| crystal | space group | system | theory | result |
|---|---|---|---|---|
| BiSbS3 | - | freestanding sheet, +1.6% biaxial strain in its plane | GGA-PBEsol | elastic strain energy 3.885 meV/atom; mean in-plane 2D stress (positive = tensile) 1.493 N/m |
| SnGeS3Se | #1 | +3% biaxial strain in the (001) plane, other dimensions held | LDA | elastic strain energy 5.423 meV/atom; avg. in-plane stress (+ = tension) 1.076 GPa |